Calculations on the band of the bend of OH bonded to Si (mixed with the Si-O stretch of OH bonded to Si; the 3rd highest in wavenumber of 4 such; 2 modes per cell) on amorphous SiO2 with 4.1 OH/nm² (1.5 nm² per periodic cell) with rev-vdW-DF2 (remark: not checked against measurements; one small patch, and a learned potential made the glass) yield an infrared intensity (per cell, field normal to the surface) of 220 km/mol.